Calculated properties

Compound	Symmetry	Functional	abs(CQ) for V [MHz]	Highest ν_NQR(V) [MHz]	Silicon electric field gradient (Vzz) [×10²¹ V/m²]	η of the EFG at Si
CaVSi2O7	C2	r2SCAN+U	5.13	1.10	-3.13	0.45